Computed values

formula; space group; system; method; remark; result
Mn5Fe7Pd2Ni2; Pm; neutral Mn_Pd defect (next to 10 Fe and 2 Mn), pure-element reservoirs, 32-atom supercell; r²SCAN; doubtful: it includes the strain energy of another functional's geometry; defect formation enthalpy ΔHf 0.30 eV
HgZn2Se3; P3m1; Fe_Zn defect (site 4 of 4), substitution level 1/12; r2SCAN+rVV10; doubtful: the run may have ended in a false, metastable or unconverged electronic or spin state; substitution energy E_sub 1.33 eV
Hg2SeTe; R3m; neutral Te-on-Se antisite (site 2 of 2), 32-atom cell; r²SCAN; -; "mean radial shift ⟨Δr⟩ of the defect's first neighbours (negative if inward) 0.106 Å; max. displacement of host atoms 0.114 Å"
MnNi6Ga; P4/mmm; Fe substituting for Mn, 1 in 4; PBEsol; -; "DOS within ~0.4 eV of EF 0.974 states/eV per atom; spin polarisation near the Fermi level -4.62 %; total spin moment per cell 20.36 μ_B; largest on-site spin moment 3.017 μ_B"
Ca3InO; Pm-3m; Na substituting for Ca, 8.33% Na; LDA; -; DOS within ~0.4 eV of EF 0.520 states/eV per atom
theta-Al2Cu; -; Nb_Cu defect, with 6.25% niobium; MS-B86bl; -; DOS within ~0.4 eV of EF 0.363 states/eV per atom
cadmium pyroniobate; C2/m; -; DD-r2SCANH; -; median photon energy hν for optical transitions 10.12 eV
GaSeF; Pnnm; -; MS-B86bl; doubtful: it includes the strain energy of another functional's geometry; E_f -1.32 eV atom⁻¹
Zr3TiTa2Ge4; Amm2; -; PBEsol; -; "DOS within ~0.4 eV of EF 0.496 states/eV per atom; polycrystalline shear modulus in the Voigt-Reuss-Hill approximation 98.45 GPa; isotropic Young's modulus in the Voigt–Reuss–Hill (VRH) scheme 245.0 GPa; mixing energy relative to Ti2TaGe2 and Zr2TaGe2 in the P4/mbm structure 15.89 meV/atom; polycrystalline Poisson's ratio ν (Hill average) 0.244; longitudinal wave speed cL in a polycrystal 5.595 km s⁻¹"
Ti4MoBi; C2/m; (010) facet, 5.1 Å thin film; r²SCAN; -; surface energy γ 1.90 J/m^2
BeZn3Se4; I-42m; (100) surface, 13.8 Å film; HSEsol; -; EA 4.80 eV
Pt3TeS5; Cm; 2D sheet, number of layers: 1; OFR2; doubtful; E_vac − E_VBM 5.31 eV